Simulation summary

Calculations on Ba2SnTiO6 (Fm-3m) with MACE-MPA-0 (machine-learned potential) yield a heat of formation of -2.78 eV per atom. Calculations on a neutral S-on-Te antisite in In3GaTeS3 (Pm) (32-atom cell, from the pure elements) with MACE-MPA-0 (machine-learned potential) (remark: doubtful: it relaxed to a cell whose proportions differ from the given one's by over 8%) yield a defect formation energy of -0.57 eV.